Compound & Space group & Functional & Energy above the convex hull [meV/atom] & Atomization energy per atom [eV/atom] & Density ρ [g/cm3] & Formation energy with SOC [eV/atom] \\
\hline
Zr3PbBa4O12 & No. 229 & DFT-r2SCAN & 1 & 6.29 & 6.74 & -3.167 \\